Calculated properties

VSnS4 (space group C2/m, no. 12), atomically thin sheet, 1 ML
functional: rVV10
⟨dNN⟩: 2.410 Å
thickness between the outermost atoms: 2.897 Å
lattice parameter a: 3.514 Å
unit cell dimension b: 6.362 Å

ScInS3 (space group Cmc2_1, no. 36), atomically thin sheet, 1 ML
functional: LDA
ionization energy: 6.69 eV

Ga3Al2P4Sb (space group Imm2), (100) surface, 7.9 Å film
functional: BLYP
EA: 3.63 eV

NaLiSeO4 (space group I-4), (100) surface, 13.2 Å film
functional: TASK
ionization energy: 7.84 eV

Ta8Zn(110) surface (space group I4/mmm, no. 139), film 13.6 angstroms in thickness
functional: r2SCAN
surface energy γ: 2.73 J/m^2

TiV2Si6 (space group C222, no. 21)
functional: SevenNet-l3i5 (machine-learned potential)
formation energy: -0.51 eV/atom

Y5Si3 (space group P63/mcm), Pb substituting for Y (8-fold site), 1 in 30
functional: HSE06
density of states within about 0.4 eV of the Fermi energy: 0.430 states/eV per atom

Na2CN2 (space group C2/m), (010) surface, 14.8 Å film
functional: LDA
EA: 1.95 eV

Sc5In2Al (space group Fmmm, no. 69), Zn-for-Al substitution (Zn_Al), 1-in-4 replacement
functional: r2SCAN
lattice parameter a: 6.252 Å
unit cell dimension b: 6.252 Å
unit-cell parameter c: 18.08 Å
mean dopant-site bond length (CN = 12): 3.159 Å
change in average atomic volume: -0.309 %

RbKSc2As2O (space group I4mm)
functional: OFR2
remark: doubtful: it includes the strain energy of another functional's geometry
formation energy: -1.60 eV/atom

4H-ZnS, Sc-for-Zn substitution (Sc_Zn) (site 2 of 2), 1-in-16 replacement
functional: HSE06
remark: doubtful: it includes the strain energy of another functional's geometry
substitutional energy: -0.25 eV

Ti2SnPtSe8 (space group C2/m)
functional: HSE06+D3
average interlayer spacing: 6.195 Å